the reaction ring-C6* → chain-C6* on Al-terminated γ-TiAl(110) (chain-C6: a chain of bare carbon atoms, ring-C6: a ring of bare carbon atoms) was studied in r²SCAN+rVV10//rev-vdW-DF2 (remark: not checked against measurements; the surface itself rearranges; the slab's lower magnetic state isn't used), where its Δ$_{r}$E for separately adsorbed species equals -2.10 eV. brookite TiO2 with 2 Si for Ti in 8 formula units (one quasi-random cell, stress-free) was studied in PBEsol (remark: the same calculation in r2SCAN+rVV10 missed its lab check; these methods wrongly put other TiO2 phases below rutile; the brookite cell's phonons weren't tested), where its total energy with respect to the rutile phase equals -46.7 meV per formula unit. Within r²SCAN on r²SCAN+rVV10 geometries, the reaction Si-O + NH3 → Si-NH2 + H-O of one molecule with one Si-O bond in vitreous SiO$_{2}$ (lowest found in a search over such bonds) (remark: the same calculation in r2SCAN+rVV10 missed its lab check on reaction energies; a learned potential made the glass) is found to have an overall reaction energy from the free gas molecule and guest-free glass to the product (negative if downhill) of -0.15 eV. Within LC-ωPBE-D3(BJ)/SMD//B3LYP-D4, HF$_{2}$⁻-mediated Si–N bond scission in aqueous solution at a Si(NH$_{2}$)-NH vertex of the Si$_{4}$(NH)$_{6}$ cage (silicon nitride cluster model, H on the other vertices) (3 further explicit waters, etchant at 1 mol/L, associative path) (remark: this method missed its lab check; ωB97M-V's Si-N barriers are far below those from measured etch rates) is found to have a Gibbs energy of activation at 25 °C taken as the largest increase from the reactants or any preceding minimum of 37.3 kJ mol⁻¹ and a log10 k (Eyring, per bond, k in s⁻¹, 25 °C, 1 M etchant) of 6.3.